When the second intermediate in the aqueous cleavage of the Si-N bond of Si(NHSiH3)(OSiH3)(OH)-NHSiH3 (a cluster model of silicon oxynitride) by acid hydrolysis with H3O⁺ (3 further explicit waters, etchant at 1 mol/L, associative path; at this point: adduct) is calculated with B3LYP-D4/C-PCM, the r(Si–N_leaving) is 2.046 Å.
We ran ωB97M(2)//PBE0-D3(BJ) on the gas-phase reaction Zn(NMe2)(OH) → Zn(OH) + NMe2 (remark: not checked against measurements) and found that its bond dissociation energy at 298 K (as an enthalpy) is 289.3 kJ/mol.
We ran r2SCAN meta-GGA on C bound to a monovacancy in tantalum (Ta) (Im-3m) (C 6-fold coordinated to Ta, vacancy creation included, relative to C in diamond) (remark: not checked against measurements) and found that its E_sol (no ZPE) is 1.38 eV.
When a Pt-for-Zn substitution (PtZn) in indium gallium zinc oxide (ZnInGaO4) (R3m) (ordered structure, charge state +2, 2 unpaired electrons, free-carrier scattering neglected, defect concentration 1 × 10²⁰ cm⁻³) is calculated with HSE06 (partly with r2SCAN force constants) + T-matrix and Boltzmann transport (remark: the same calculation in r2SCAN missed its lab check on dopants that give free carriers; the defect's scattering is probably a little low; leaves out scattering by the defect's spin or reorientation; the real, disordered material conducts heat much less well), the average inverse phonon lifetime due to defects at 0.5 THz is 0.14 ns⁻¹, the average inverse phonon lifetime due to defects at 1 THz is 5.3 ns⁻¹, the average inverse phonon lifetime due to defects at 1.5 THz is 160 ns⁻¹, the average inverse phonon lifetime due to defects at 2 THz is 82 ns⁻¹, the average inverse phonon lifetime due to defects at 3 THz is 62 ns⁻¹ and the average inverse phonon lifetime due to defects at 4 THz is 82 ns⁻¹.
We ran rev-vdW-DF2 on a bilayer of α-In2Se3 (fourfold side up) on α-In2Se3 (fourfold side down) sliding from AbBcA BaCcB to AbBcA CbAaC stacking (under a vertical pressure of 0.5 GPa, sites lettered from the bottom, anions in capitals) (remark: not checked against measurements) and found that its monolayer C11^2D is 66.2 N/m and its monolayer C12^2D is 25.6 N/m.
When a C atom (in CH3; bonded to 3 H, and to O of the surface) of reacted CH2 (turned into CH3 (with H from the slab, on O)) on hydroxylated monoclinic HfO2(-111), with 2.3 terminal OH and 2.3 bridging OH per nm² (coverage 0.76 per nm²) is calculated with HSE06 ΔSCF on r2SCAN+rVV10 geometries (remark: its lab check passed, but had no case like this; other products may be lower), the C 1s binding energy (referenced to the vacuum level of the adsorbate-free surface, calibrated to one measured line) is 290.99 eV.
When a free-standing (100) film of 6 cation layers cut from rutile (P42/mnm) TiO2 (in-plane lattice relaxed, with areas as cut, bare) is calculated with LDA on r2SCAN+rVV10 geometries (remark: not checked against measurements; these methods wrongly put other TiO2 phases below rutile), the total energy minus that of the bulk rutile (P42/mnm) phase is 293.9 meV per cation.
When near-interfacial nitrogen vacancy in the Si3N4/Si(001) system (3.3 Å into the amorphous Si3N4 from interface 2, site bonded to 3 Si, EF at the VBM of Si, vs. N2 molecules) is calculated with HSE06 hybrid DFT (remark: one site in one model; not checked against measurements), the ΔEf, charge state 0 is 3.96 eV and the ΔEf, charge state -1 is 3.96 eV.
We ran ωB97X-D3(BJ) on the gas-phase reaction Hf(N(CH3)2)3Cp + cyclo[NHSiH2NHSiH2] → Hf(cyclo[NSiH2NHSiH2])(N(CH3)2)2Cp + HN(CH3)2 (second reactant: a molecular model of a silazane ring of two Si; surface modeled: silicon nitride) (remark: a structure keeps a stray imaginary mode) and found that its singlet TS entropy relative to isolated reactants (T = 298 K, p = 1 bar) is -209.4 J/(mol K) and its ΔZPE‡ (singlet, relative to separated reactants) is -0.9 kJ/mol.
When the electron-induced loss of a singly charged hydrogen cation from gas-phase SiHF2I leaving neutral SiF2I and 2 free electrons is calculated with ωB97M-V//ωB97X-D3(BJ) (remark: not checked against measurements), the Eth (thermochemical, 0 K) is 17.42 eV.
When one Ar atom in amorphous organosilicate dielectric (SiCOH) averaging 0.67 methyl groups per silicon atom (simulated as Si27C18O45H54) (energetically preferred site in one glass model, centered 2.71 Å from the nearest atom of the unperturbed network, closest approach Ar–H at 2.83 Å) is calculated with r2SCAN+rVV10 (remark: not checked against measurements; the glass is a bond-switching model), the binding energy of the dissolved species in the host (free gas as zero, negative if bound) is -0.17 eV and the ΔZPE of dissolution is 0.01 eV.
When the reaction of the HF2⁻ anion with Si(NH2)3–CH2SiH3 (model compound for SiCN) that cleaves the Si–C linkage in water (3 additional explicit H₂O, etchant at 1 mol L⁻¹, associative reaction path) is calculated with ωB97M-V/C-PCM//B3LYP-D4 (remark: this method missed its lab check), the Gibbs free energy of association of the separated reactants into the reactant complex at 25 °C is 33.7 kJ/mol, the G_rel of the 1st TS (forming Si–F bond, 25 °C, zero at separated reactants) is 49.4 kJ/mol, the ΔG of the first intermediate (adduct) vs. separated reactants at 25 °C is -3.8 kJ/mol, the G(TS2) − G(separated reactants) for the Si–O bond-forming and H-transfer step at 25 °C is 89.7 kJ/mol, the Gibbs free energy of the second intermediate (adduct) relative to the separated reactants at 25 °C is 8.3 kJ/mol and the Gibbs energy of the third transition state relative to the separated reactants (Si-C breaks and H transfer, 25 °C) is 110.6 kJ/mol.